Calculated properties

triclinic CsRbS8Sb4 (space group P1)
functional: rSCAN
remark: doubtful: it includes the strain energy of another functional's geometry
ΔH_mix relative to CsSb2S4 (P-1) and RbSb2S4 (P-1): 1.467 meV per atom